Calculated properties

Sr2HfPt4Ge3 [C222], Ir substituting for Pt (site 1 of 3), 1 in 12 by DFT-PBEsol → substitution energy 0.30 eV
Ni3Sb2As2 [No. 14], point defect Ag(Ni) (8-fold site), 1 of 12 replaced by DFT-r2SCAN → substitution energy 1.63 eV